B3LYP-D4/C-PCM predicts that aqueous SiH2-Si on an edge of a ten-atom cage cut from silicon and capped with H, as on a (100) face (reactant, before attack at the bond written as a dash) has a Si–Si distance to the leaving group of 2.347 angstrom.
B3LYP-D4/C-PCM gives the second intermediate in the aqueous cleavage of the Si-Si bond of Si(OSiH3)3-SiH3 (a cluster model of silicon under its native oxide) by HF2⁻ (3 further explicit waters, etchant at 1 mol/L, associative path; at this point: with the bond broken and a new group on the center) a Si–Si distance to the leaving group of 4.084 angstrom, an interatomic distance between Si and F in the new bond of 1.608 angstrom and an angle between the newly bound group and the leaving group at the reaction center of 167 deg.